With r2SCAN+rVV10//rev-vdW-DF2, we obtain for the surface reaction C₂H₅_ads → C₂H₄_ads + H_ads on single-crystal Mo(110) (remark: the same calculation in rev-vdW-DF2 missed its lab check) an activation barrier from the adsorbed reactant of 0.33 eV.

With rev-vdW-DF2, we obtain for the dissociation step *CH₃C(CH)O → *CH₃CO + *CH on the (0001) facet of Ru (remark: this method missed its lab check) an activation barrier from the adsorbed reactant of 0.44 eV.